First-principles data

rhombohedral potassium gadolinium oxide (KGdO<sub>2</sub>) [R-3m, #166] was studied in r2SCAN, where its magnetic moment equals 0.00 μ_B/atom. Within r2SCAN+U, hexagonal lanthanum cerium bromide (LaCeBr<sub>6</sub>) [P-6, #174] is found to have a magnetic moment of 0.12 μ_B/atom. tetragonal intermetallic NbFe<sub>2</sub>Ni<sub>9</sub> [P4/mmm, #123] was studied in r2SCAN, where its magnetic moment equals 0.00 μ_B/atom. Within r2SCAN+U, NaBi2FeO6 [R3] is found to have a magnetic moment of 0.00 μ_B/atom. orthorhombic intermetallic MnCu<sub>6</sub>Zn<sub>5</sub> [Immm, #71] was studied in r2SCAN, where its magnetic moment equals 0.36 μ_B/atom. C28H26FeN4O18 [P-1] was studied in r2SCAN+rVV10, where its magnetic moment equals 0.05 μ_B/atom. Within r2SCAN, monoclinic intermetallic La<sub>8</sub>IrSn<sub>2</sub> [C2/m, #12] is found to have a magnetic moment of 0.06 μ_B/atom. TlNi(CO3)2 [R-3] was studied in r2SCAN+U, where its magnetic moment equals 0.00 μ_B/atom. Within r2SCAN+rVV10, monoclinic barium antimonide (Ba<sub>5</sub>Sb<sub>2</sub>) [C2/c, #15] is found to have a magnetic moment of 0.00 μ_B/atom. tetragonal intermetallic Mg<sub>4</sub>MnRh<sub>5</sub> [P4/mmm, #123] was studied in r2SCAN, where its magnetic moment equals 0.00 μ_B/atom. Within r2SCAN, tetragonal tungsten manganese aluminum boride (W<sub>2</sub>Mn<sub>5</sub>AlB<sub>2</sub>) [P4/mbm, #127] is found to have a magnetic moment of 0.72 μ_B/atom. Within r2SCAN+U, Ag2MnPuO6 [P-1] is found to have a magnetic moment of 0.50 μ_B/atom.